compound, system, functional, remark, result
gas-phase reaction Al(CH3CH(CH3)O)(N(CH3)2)2 → AlH(CH3CH(CH3)O)(N(CH3)2) + CH3NCH2, -, transition-state theory on PBE0-D3(BJ) with Lindemann falloff, the same calculation in ωB97M-V missed its lab check on main-group rates; the saddle lies below the separated products, base-10 logarithm of the reaction rate constant in s⁻¹ at 300 °C in N2 at 100 Pa -2.5
amorphous Hf2Si2O5N2, "reaction Si-O + H2O → Si-OH + H-O of one molecule with one Si-O bond, at one 1.59 Å bond picked as typical, with the attacked Si bonded to 4 O, and the leaving O to 1 Si and 1 Hf at an angle of 129° to the bond", transition-state theory on r2SCAN+rVV10, "not checked against measurements; a learned potential made the glass; other bonds change too; may be several orders of magnitude too high; the search is unsure in glasses with a metal; includes the molecule's move from another atom, where it may react more easily; the attacked bond doesn't fully break; no tunnelling or back reaction", "log₁₀ k (k in s⁻¹, from the reactant complex, 25 °C) -9.7"
inward O diffusion step at the RhAl(110) surface terminated by Al and Rh, "weakest-bound O_ads of 4 per cell (5.3 atoms nm⁻²), starting in the first 2.15 Å below the surface and ending 2.15–4.3 Å below it, both at minimum-energy sites, coadsorbates staying on the surface", rev-vdW-DF2 + harmonic transition-state theory, not checked against measurements, lg(k/s⁻¹) at 200 °C -3.9; lg(k/s⁻¹) at 300 °C -1.0; lg(k/s⁻¹) at 400 °C 1.1
H diffusion into the stepped Mo(321) surface, "θ_H = 1.8 atoms/nm², lowest surface minimum → lowest subsurface minimum ≤ 2.15 Å deep, tunneling excluded", BEEF-vdW + harmonic transition-state theory on rescaled rev-vdW-DF2 geometries and vibrations, -, lg(k/s⁻¹) at 200 °C -3.2; lg(k/s⁻¹) at 300 °C -0.4; lg(k/s⁻¹) at 400 °C 1.6